Simulation summary

According to DFT-HSE06, Ca4Bi2O9 in P2_1/c has a computed smallest direct band-gap energy E_g,dir of 2.52 eV, a computed energy gap including spin-orbit interaction of 2.51 eV and a computed lowest direct energy gap with spin–orbit effects of 2.55 eV.
According to DFT-HSE06, Pb6Sb2O13 in Imm2 has a computed smallest direct band-gap energy E_g,dir of 2.46 eV, a computed energy gap including spin-orbit interaction of 2.17 eV and a computed lowest direct energy gap with spin–orbit effects of 2.39 eV.
According to r2SCAN+U, SrGe2VO7 in C2 has a computed smallest direct band-gap energy E_g,dir of 1.69 eV.
According to DFT-r2SCAN, K4LiReO6 in C2/m has a computed smallest direct band-gap energy E_g,dir of 2.61 eV and a computed energy gap including spin-orbit interaction of 2.52 eV.
According to DFT-HSE06, Sr2La2Cr3MoO12 in C2/m has a computed smallest direct band-gap energy E_g,dir of 1.51 eV.
According to DFT-HSE06, AgRuCl6 in R-3 has a computed smallest direct band-gap energy E_g,dir of 1.04 eV.
At the DFT-HSE06 level, C11H18Cl3N3O3 in Pc shows a computed smallest direct band-gap energy E_g,dir of 5.75 eV and a computed energy gap including spin-orbit interaction of 5.75 eV.
According to DFT-HSE06, fergusonite ytterbium orthotantalate in C2/c has a computed smallest direct band-gap energy E_g,dir of 4.63 eV.
At the r2SCAN+U level, FeGeSbO6 in P4_2nm shows a computed smallest direct band-gap energy E_g,dir of 2.44 eV and a computed energy gap including spin-orbit interaction of 2.44 eV.
At the DFT-HSE06 level, Nd4MnOSe6 in P6_3mc (remark: 4f levels left out) shows a computed smallest direct band-gap energy E_g,dir of 2.82 eV.
At the DFT-HSE06 level, AcNbVO6 in C2 shows a computed smallest direct band-gap energy E_g,dir of 3.05 eV and a computed energy gap including spin-orbit interaction of 3.01 eV.
At the DFT-HSE06 level, LaBiO4 in C2/c shows a computed smallest direct band-gap energy E_g,dir of 2.47 eV, a computed energy gap including spin-orbit interaction of 2.49 eV and a computed lowest direct energy gap with spin–orbit effects of 2.49 eV.
At the GW (G0W0 from r2SCAN) level, LaAu3Sc4O12 in Im-3 shows a computed smallest direct band-gap energy E_g,dir of 3.93 eV, a Z_VBM of 0.76, a quasiparticle renormalization factor Z at the CBM of 0.78, a computed energy gap including spin-orbit interaction of 3.77 eV and a computed lowest direct energy gap with spin–orbit effects of 3.94 eV.
At the DFT-HSE06 level, PaSnI6 in C2/m shows a computed smallest direct band-gap energy E_g,dir of 2.79 eV.
At the DFT-HSE06 level, Yb2SI2 in R-3m shows a computed smallest direct band-gap energy E_g,dir of 1.92 eV, a computed energy gap including spin-orbit interaction of 1.24 eV and a computed lowest direct energy gap with spin–orbit effects of 1.34 eV.
According to DFT-HSE06, Cs5P5Se12 in P-4 has a computed smallest direct band-gap energy E_g,dir of 2.40 eV and a computed energy gap including spin-orbit interaction of 2.20 eV. Measurements on it find an optical gap of 2.17 eV (approximate, absorption edge).
At the DFT-HSE06 level, Li2MgUTe4 in P2/m shows a computed smallest direct band-gap energy E_g,dir of 1.64 eV.
At the r2SCAN+rVV10 level, C14H15N5O in P-1 shows a computed smallest direct band-gap energy E_g,dir of 1.51 eV.
At the DFT-HSE06 level, Co2SeS in P2 shows a computed smallest direct band-gap energy E_g,dir of 1.18 eV.
According to DFT-HSE06, Li2WBr6 in R-3 has a computed smallest direct band-gap energy E_g,dir of 1.25 eV.
At the DFT-HSE06 level, Ba2P2TeO9 in P-1 shows a computed smallest direct band-gap energy E_g,dir of 5.18 eV, a computed energy gap including spin-orbit interaction of 5.12 eV and a computed lowest direct energy gap with spin–orbit effects of 5.15 eV.
At the DFT-HSE06 level, C6H18I2N2 in P2_1/c shows a computed smallest direct band-gap energy E_g,dir of 5.52 eV, a computed energy gap including spin-orbit interaction of 5.27 eV and a computed lowest direct energy gap with spin–orbit effects of 5.27 eV.
According to DFT-HSE06, Cd2SbBr in I-42d has a computed smallest direct band-gap energy E_g,dir of 1.28 eV, a computed energy gap including spin-orbit interaction of 1.13 eV and a computed lowest direct energy gap with spin–orbit effects of 1.17 eV.
At the DFT-HSE06 level, TlAgSn2Cl6 in P1 shows a computed smallest direct band-gap energy E_g,dir of 3.45 eV, a computed energy gap including spin-orbit interaction of 3.29 eV and a computed lowest direct energy gap with spin–orbit effects of 3.33 eV.